Formula, Symmetry, Case, Functional, Remark, Result, observed
Ta3Mo4, "I4/mmm, #139", -, EAM (force field), -, elastic stiffness constant C44 100.7 GPa; Voigt-Reuss-Hill Poisson ratio ν_VRH 0.319; longitudinal sound velocity v_l (polycrystalline) 5.119 km s⁻¹; polycrystalline shear wave velocity 2.639 km s⁻¹; θ_D from elastic constants 345.2 K, -
Sc5Au4In, "P4/mmm, #123", "(1 0 1) surface, 13.2 Å thick film", PBEsol, -, density of states within about 0.2 eV of the Fermi energy 0.870 states/eV per atom, -
ZrTiN, "Pmn2_1, #31", -, PBEsol, -, bulk modulus B_0 197 GPa, -
Sr2PbSnO6, P21/c, -, HSE06, -, calculated largest E_g near the Fermi energy 2.316 eV; calculated energy separation between the highest filled and lowest empty states 2.316 eV, -
RbK2H2F, "I4/mmm, #139", "(1 0 0) surface, 7.9 Å thick film", HSE06, -, calculated smallest direct gap 3.423 eV, -
TaWN, P4/nmm, "(100) surface, 7.7 Å film", PBEsol, -, vacuum work function 4.09 eV, -
Hf4Nb2Al3C3, C2/c, "neutral C vacancy (site 2 of 2), 24-atom cell, from the pure elements", AM05, doubtful: it includes the strain energy of another functional's geometry, formation enthalpy 3.29 eV, -
ordered HgSe0.4Te0.6, "I-4m2, #119", -, PET-MAD-S 1.6 (machine-learned potential), -, Voigt–Reuss–Hill shear modulus 10.99 GPa; VRH Young's modulus 30.27 GPa; elastic stiffness constant C11 61.22 GPa; elastic stiffness constant C12 24.01 GPa; elastic stiffness constant C13 37.51 GPa; elastic stiffness constant C33 47.91 GPa, -
V2NbTa2C5, "R3m, #160", "neutral vacancy on the vanadium sublattice (v_V) (site 1 of 2), 40-atom supercell, referenced to the pure elements", r²SCAN, -, formation enthalpy 4.73 eV, -
Sn3Ge4C, "P3m1, #156", "(11-20) surface, 6.1 Å thick film", PBEsol, -, surface formation energy 0.46 J/m^2, -
Pt5Al3, "Pbam, #55", "Pt-site Ag (Ag_Pt) (next to 5 Al and 7 Pt), 1 out of 20", PBEsol, -, density of states within about 0.4 eV of the Fermi energy 0.308 states/eV per atom, -
Ca3Mg4, "P6_3/m, #176", "(0001) surface, 8.2 Å thick film", AM05, -, density of states within about 0.2 eV of the Fermi energy 0.910 states/eV per atom, -
Pt2NiZn, I4/mmm, -, MACE-MPA-0 (machine-learned potential), -, bulk modulus B_0 196 GPa, -
GaBiTe2, "R-3m, #166", "(10-10) surface, 5.1 Å thick film", HISS, -, CBM depth below vacuum 4.34 eV, -
MgScHfFe, P4mm, -, HSE06, -, density of states within about 0.2 eV of the Fermi energy 0.545 states/eV per atom; average Fermi velocity 4.481 10⁵ m/s, -
Fe4PdPtNi10, "P2/m, #10", -, r²SCAN, -, D_calc 10.02 g/cm^3; mean NN distance 2.470 angstrom; lattice parameter a 5.086 angstrom; lattice parameter b 3.570 angstrom; cell length c 10.14 angstrom; conventional unit cell angle β 90.19 deg, -
KOsOBr4, -, "Na substituting for K in a sheet, 1 in 4", HSE06, "doubtful: the cells may be in different spin or electronic states, so their differences needn't come from the stated change", total magnetic moment per cell 0.008 μ_B, -
Y2CuGa, "Fm-3m, #225", "(1 1 0) surface, 9.9 Å thick film", r2SCAN+SOC, -, vacuum work function 3.50 eV, -
hafnium triselenide, "P2_1/m, #11", "Se-site Ag (Ag_Se) (site 2 of 3), 1 out of 24", rev-vdW-DF2, doubtful: it includes the strain energy of another functional's geometry, substitution energy E_sub 0.43 eV, -
Ga2V2O7, "C2/m, #12", "(0 1 0) surface, 8.5 Å thick film", HSE06, -, IP 6.44 eV, -
MgLa2SiO6, "I4/m, #87", -, r²SCAN, -, electron effective mass 0.59 mₑ, -
CaYC4, P4/nmm, -, r²SCAN, -, atomic volume 14.7 Å³/atom, -
SbSBr, Pnma, "neutral S-on-Sb antisite, 24-atom cell", LDA, "doubtful: the moment doesn't fit the electron count, so bands are partly filled on this k-mesh", calculated largest E_g near the Fermi energy 0.571 eV; calculated energy separation between the highest filled and lowest empty states 0.000 eV, "undoped SbSBr (SbSI type, Pnma): band gap 2.22 eV"
Ca3Zn, "Pnma, #62", "(0 1 0) surface, 5.0 Å thick film", vdW-DF-cx, doubtful: it includes the strain energy of another functional's geometry, surface formation energy 0.84 J/m^2, -